Calculated properties

Calculations on TiV₂O₇ (#205) with DFT (r2SCAN) yield an electronic permittivity of 4.86, a lowest optical vibration at Γ of 67 cm⁻¹, a highest vibration at Γ, with the longitudinal shift of 1049 cm⁻¹ and a mean frequency of the polar vibrations of 135 cm⁻¹. With r²SCANh, we obtain for LaPaSe₄ (#166) an electronic permittivity of 9.17, a lowest optical vibration at Γ of 61 cm⁻¹ and a highest vibration at Γ, with the longitudinal shift of 226 cm⁻¹. With r²SCANh, we obtain for LuCuS₂ (#156) an electronic permittivity of 6.93, a lowest optical vibration at Γ of 78 cm⁻¹ and a highest vibration at Γ, with the longitudinal shift of 362 cm⁻¹. Calculations on MnFe₃Nb₈O₂₄ (#3) with HSE06, on the structure from r²SCAN+U yield an electronic permittivity of 4.94. Calculations on CdInCrS₄ (#74) with PBEsol+U, on the structure from r²SCAN yield an electronic permittivity of 8.29. With r²SCANh, we obtain for ZnWN₂ (#186) an electronic permittivity of 11.20, a lowest optical vibration at Γ of 49 cm⁻¹ and a highest vibration at Γ, with the longitudinal shift of 896 cm⁻¹. With DFT (r2SCAN), we obtain for KNbO(P₂O₇) (#14) an electronic permittivity of 2.72, a lowest optical vibration at Γ of 37 cm⁻¹ and a highest vibration at Γ, with the longitudinal shift of 1316 cm⁻¹. Calculations on yttrium orthovanadate (YVO₄) (#141) with PBE0 yield an electronic permittivity of 3.73, a lowest optical vibration at Γ of 105 cm⁻¹ and a highest vibration at Γ, with the longitudinal shift of 992 cm⁻¹. With DFT (r2SCAN), we obtain for CdAl₄O₇ (#15) an electronic permittivity of 2.86, a lowest optical vibration at Γ of 94 cm⁻¹, a highest vibration at Γ, with the longitudinal shift of 988 cm⁻¹ and a mean frequency of the polar vibrations of 145 cm⁻¹. With PBEsol+U, we obtain for NiRhTeO₆ (#102) an electronic permittivity of 9.81, a lowest optical vibration at Γ of 101 cm⁻¹, a highest vibration at Γ, with the longitudinal shift of 729 cm⁻¹ and a mean frequency of the polar vibrations of 280 cm⁻¹. Calculations on SrMg₂N₂ (#164) with r²SCANh yield an electronic permittivity of 5.08, a lowest optical vibration at Γ of 142 cm⁻¹ and a highest vibration at Γ, with the longitudinal shift of 616 cm⁻¹. Calculations on Gd₃InO₆ (#206) with HSE06, on the structure from r²SCAN+rVV10 yield an electronic permittivity of 3.82. With r²SCANh, we obtain for Na₂NbO₂(AsO₄) (#15) an electronic permittivity of 3.08, a lowest optical vibration at Γ of 79 cm⁻¹ and a highest vibration at Γ, with the longitudinal shift of 955 cm⁻¹. Calculations on antiperovskite Ca₃BiN with r²SCANh yield an electronic permittivity of 8.85, a lowest optical vibration at Γ of 105 cm⁻¹ and a highest vibration at Γ, with the longitudinal shift of 419 cm⁻¹. With HSE06, on the structure from r²SCAN+U, we obtain for MgNi₉O₁₀ (#2) an electronic permittivity of 4.85. Calculations on Ca₂FeO₃Br (#129) with HSE06, on the structure from r²SCAN yield an electronic permittivity of 3.90. Calculations on Hg₃GeI₂ (#64) with DFT (r2SCAN) yield an electronic permittivity of 7.19. With r²SCANh, we obtain for orthorhombic LaScO3 (Pnma) an electronic permittivity of 4.39, a lowest optical vibration at Γ of 93 cm⁻¹ and a highest vibration at Γ, with the longitudinal shift of 679 cm⁻¹. Calculations on GaGeO3 (P-31m) with r²SCANh yield an electronic permittivity of 3.54, a lowest optical vibration at Γ of 147 cm⁻¹ and a highest vibration at Γ, with the longitudinal shift of 818 cm⁻¹. Calculations on Li₂Ni₃AlO₆ (#5) with HSE06, on the structure from r²SCAN+U yield an electronic permittivity of 4.73. With r²SCANh, we obtain for Ba₃Lu₂O₆ (#139) an electronic permittivity of 3.74, a lowest optical vibration at Γ of 54 cm⁻¹ and a highest vibration at Γ, with the longitudinal shift of 656 cm⁻¹. Calculations on tetragonal Ba₂CoSi₂O₇ with HSE06, on the structure from r²SCAN+U yield an electronic permittivity of 2.88. Calculations on double perovskite Ca₂InTaO₆ with r²SCANh yield an electronic permittivity of 3.97, a lowest optical vibration at Γ of 87 cm⁻¹ and a highest vibration at Γ, with the longitudinal shift of 810 cm⁻¹. With r²SCANh, we obtain for barium pyrovanadate (Ba₂V₂O₇) (#2) an electronic permittivity of 3.30, a lowest optical vibration at Γ of 38 cm⁻¹ and a highest vibration at Γ, with the longitudinal shift of 974 cm⁻¹.